According to SevenNet-l3i5+D3(BJ) (machine-learned potential), InBN2 (P-4m2) has a lowest optical phonon frequency at Γ (imaginary shown as negative) of 234.3 1/cm.
According to PBEsol, CoRuZrSc (F-43m) has a lowest optical phonon frequency at Γ (imaginary shown as negative) of 174.8 1/cm.
At the PBEsol level, Ag2YMgSi2 (P-3m1) shows a lowest optical phonon frequency at Γ (imaginary shown as negative) of 80.67 1/cm.
At the r2SCAN level, V2InLuO8 (I-4m2) shows a lowest optical phonon frequency at Γ (imaginary shown as negative) of 70.03 1/cm.
According to r2SCAN, NbAu5 (Cmmm) (-1.6% uniaxial strain along [001]) has a lowest optical phonon frequency at Γ (imaginary shown as negative) of 52.64 1/cm.
According to r2SCAN+D4, Ca3BBiO3 (P6_3/mmc) has a lowest optical phonon frequency at Γ (imaginary shown as negative) of 57.59 1/cm, an average electronic part of the relative permittivity of 5.397, a directionally averaged long-wavelength refractive index of 2.323 and a birefringence n∥ − n⊥ relative to the optic axis of -0.139.
According to PET-OMat-S (machine-learned potential), ordered CdS0.2Te0.8 (I-4) (+3.38% shear, axes [001] and [110]) has a lowest optical phonon frequency at Γ (imaginary shown as negative) of 40.24 1/cm.
At the r2SCAN level, Li2K2SeTe (P4mm) (under uniaxial strain of +2.4% in the [110] direction, other dimensions fixed) shows a lowest optical phonon frequency at Γ (imaginary shown as negative) of 77.93 1/cm, an average electronic part of the relative permittivity of 3.908 and a directionally averaged long-wavelength refractive index of 1.977.
According to PBEsol, RbNaMgO2 (C2/c) (+3% biaxial strain in the (001) plane, other dimensions held) has a lowest optical phonon frequency at Γ (imaginary shown as negative) of 45.35 1/cm, an average electronic part of the relative permittivity of 3.104 and a directionally averaged long-wavelength refractive index of 1.762.
According to PBEsol, Al2Cu2Pd2ZrHf (P-4m2) has a lowest optical phonon frequency at Γ (imaginary shown as negative) of 37.70 1/cm, a ρab (phonon-limited, 300 K) of 40.20 μΩ-cm, a phonon contribution to the c-axis resistivity at room temperature of 40.91 μΩ-cm, an electron-phonon mass enhancement parameter λ of 0.515 and a mean free path of electrons at room temperature of 4.574 nm.
At the r2SCAN level, chalcopyrite TlAgSe2 shows a lowest optical phonon frequency at Γ (imaginary shown as negative) of 24.01 1/cm, a direction-averaged lattice contribution to the thermal conductivity at room temperature of 1.167 W/m-K, a lattice contribution to the thermal conductivity normal to the c axis at room temperature of 1.178 W/m-K, a c-axis lattice thermal conductivity at room temperature of 1.144 W/m-K and a Tr(κL)/3 at room temperature with zero isotopic mass variance of 1.169 W/m-K.
According to HSE06, Mn2SnS4 (Cmmm) (+0.75% shear strain between [010] and [100]) has a lowest optical phonon frequency at Γ (imaginary shown as negative) of 73.54 1/cm.
According to PBEsol, TiV2SiC4 (P3m1) has a lowest optical phonon frequency at Γ (imaginary shown as negative) of 94.50 1/cm.
According to PET-OMat-S (machine-learned potential), VCo2Si3 (P-4m2) has a lowest optical phonon frequency at Γ (imaginary shown as negative) of 189.2 1/cm.
According to PET-MAD-S 1.6 (machine-learned potential), Au2Al (C2/m) has a lowest optical phonon frequency at Γ (imaginary shown as negative) of 55.39 1/cm.
According to PBEsol, SnZnPb2Se4 (P2/m) has a lowest optical phonon frequency at Γ (imaginary shown as negative) of -39.65 1/cm.